Calculated properties

| Crystal | Space group | System | Functional | Remark | Result |
|---|---|---|---|---|---|
| B2AsP | P-4m2, tetragonal | B-site vacancy (V(B)), in the growth limit that most favours this defect | r²SCAN with HSE06 band edges | further charges may be stable | charge-state 0 formation energy (EF at the VB maximum) 3.29 eV; charge-state -1 formation energy (EF at the VB maximum) 4.14 eV; charge-state -2 formation energy (EF at the VB maximum) 5.49 eV; charge-state -3 formation energy (EF at the VB maximum) 7.45 eV |
| Heusler MnRh2Ge (100) | Fm-3m, cubic | 2 Rh termination above MnGe and, on the other side, MnGe termination above 2 Rh | DFT-r2SCAN | - | mean specific surface energy 2.08 J/m²; mean direction-averaged surface stress (tensile positive) 3.8 N/m |
| MoIn6O12 | R-3, rhombohedral | Nb on the Mo site (Nb(Mo)) | r²SCAN with HSE06 band edges | - | E(+/-) - E_VBM 1.00 eV; E_CBM - E(+/-) 2.67 eV |
| Tl3Cu3Ta2S8 | C2 | Cu on Ta's site | DFT-HSE06 | further charges may be stable | E(+/0) - E_VBM 0.38 eV; E_CBM - E(+/0) 2.24 eV; E(0/2-) - E_VBM 0.98 eV; E_CBM - E(0/2-) 1.64 eV; E(2-/3-) - E_VBM 1.38 eV; E_CBM - E(2-/3-) 1.24 eV |